First-principles data

| Crystal | Space group | Case | Functional | Remark | Result |
|---|---|---|---|---|---|
| ZrS₂ | P6₃mc, no. 186 | substitutional Sc impurity at the Zr site, in the growth limit that most favours this defect | r2SCAN+rVV10 with HSE06 band edges | further charges may be stable | defect formation energy of the +1 charge state for E_F at the valence band edge 1.64 eV; defect formation energy of the 0 charge state for E_F at the valence band edge 1.44 eV; defect formation energy of the -1 charge state for E_F at the valence band edge 1.47 eV |
| Al₃CoC₃ | R-3m, no. 166 | disordered solid solution | r²SCAN | - | site-averaged size of the atomic-sphere spin moment on cobalt 1.39 Bohr magnetons |
| VTi₃N₄ | Cmmm, no. 65 | (010) facet, TiVN₂ termination above Ti₂N₂ | r²SCAN | - | electron work function 2.9 eV |
| GaLu₅S₉ | P-1, no. 2 | substitutional Zr impurity at the Lu site, lattice site 2i, frac. coords [0.36, 0.16, 0.77] | DD-RSH-CAM | further charges may be stable | E(+1/0) - E_VBM 2.62 eV; E_CBM - E(+1/0) 0.68 eV; E(0/-1) - E_VBM 3.24 eV; E_CBM - E(0/-1) 0.06 eV |
| AlMn₄Zr | F-43m, no. 216 | (100) facet, half a plane of Al termination above 2 Mn | r²SCAN | - | mean of the two principal surface stresses (tension positive) -0.6 N/m |
| TiGeO₄ | I-4m2, no. 119 | (101) facet, O termination above Ti and, on the other side, O termination above Ge | r²SCAN | - | surface energy γ̄ (mean of top and bottom surfaces) 0.88 J/m2; E_SS − E_V (filled surface states) 0.15 eV; mean tensile surface stress τ (in-plane average) 0.2 N/m |
| Heusler Co2TiAl | Fm-3m | (111) surface, ending in half a plane of Ti over Co | r²SCAN | - | Δz of surface Ti (positive away from the slab center) -0.15 Å |
| Ga₂MgGeN₄ | I-42m, no. 121 | substitutional O impurity at the N site | r2SCAN with HSE06 band edges | - | E(+1/0) - E_VBM 3.39 eV; E_CBM - E(+1/0) 0.03 eV |